First-principles data

TiN(111) slab capped by a complete O plane in place of the next N plane, with one O–H bond per three capping O atoms, surface Ti atom (bonded to 3 O, and to O of the adsorbate; 0.7 Å above the adsorbate-free surface's top heavy atom) beside reacted N2O (split into N2 (with no bond to the surface) and O (on Ti)), coverage 1.08 per nm²; r2SCAN ΔSCF on r2SCAN+rVV10 geometries (remark: its lab check passed, but had no case like this; an idealized termination; its calibration, in a metal, may not carry over; other products may be lower); Ti 2p3/2 binding energy (referenced to the Fermi level, calibrated to one measured line): 455.56 eV